Computed values

Task: estimate the r²SCAN+rVV10//PBE0-D3(BJ) result for the gas-phase reaction Ti(N(CH3)2)3Cp → Ti(N(CH3)2)2Cp + N(CH3)2 (remark: not checked against measurements).
Answer: reaction enthalpy at 298 K 272.4 kJ/mol

Q: What does RPBE//PBE0-D3(BJ) give for the gas-phase reaction CH2CHNH2 → CH2CNH + H2 (remark: not checked against measurements)?
A: The reaction enthalpy at 298 K is 103.4 kJ/mol.

Q: What does ωB97M-V//PBE0-D3(BJ) give for the gas-phase reaction Sc(vinyl)3 → ScH(vinyl)2 + C2H2 (remark: not checked against measurements)?
A: The reaction enthalpy at 298 K is 193.0 kJ/mol, the Gibbs energy of reaction at 298 K and 1 bar is 153 kJ/mol, the Gibbs energy of reaction at 500 K and 1 bar is 123 kJ/mol and the Gibbs energy of reaction at 700 K and 1 bar is 94 kJ/mol.

Task: estimate the ωB97M-V//PBE0-D3(BJ) result for the gas-phase reaction W(O)HBr3 → WOBr2 + HBr (remark: not checked against measurements; a ground state's spin is unsure).
Answer: reaction enthalpy at 298 K 138.4 kJ/mol, Gibbs energy of reaction at 298 K and 1 bar 90 kJ/mol, Gibbs energy of reaction at 500 K and 1 bar 57 kJ/mol and Gibbs energy of reaction at 700 K and 1 bar 25 kJ/mol

Task: estimate the r²SCAN-D4//ωB97X-D3(BJ) result for the gas-phase ligand-exchange reaction PtF6 + AlH3 → PtHF5 + AlH2F (remark: not checked against measurements; a species has a lower, rearranged form; strong spin-orbit coupling is left out).
Answer: reaction enthalpy at 298 K -262.9 kJ/mol

Task: estimate the PW6B95-D3(BJ)//ωB97X-D3(BJ) result for the gas-phase ligand-exchange reaction WCl6 + AlI3 → WCl5I + AlClI2 (remark: not checked against measurements).
Answer: reaction enthalpy at 298 K -3.2 kJ/mol

Q: What does CCSD(T)//PBE0-D3(BJ) give for the gas-phase reaction Zn(NHtBu)2 → Zn(NH2)(NHtBu) + Me2C=CH2 (remark: not checked against measurements)?
A: The reaction enthalpy at 298 K is 67.2 kJ/mol.

Task: estimate the PW6B95-D3(BJ)//ωB97X-D3(BJ) result for the gas-phase reaction MoO2Br2 + SiH3OSiOSiH3 → MoO2(SiBr(OSiH3)2)Br (second reactant: a molecular model of a twofold Si, which is a silylene; surface modeled: silica) (remark: not checked against measurements; a species has a lower, rearranged form).
Answer: reaction enthalpy at 298 K -120.4 kJ/mol